AlCTi3 (space group Pm-3m) by DFT (r2SCAN) -> lattice parameter a 4.167 angstrom, ρ_calc 4.190 g/cm^3, mean nearest-neighbour (NN) spacing 2.256 angstrom; vs experiment: a = 4.156 Å (perovskite)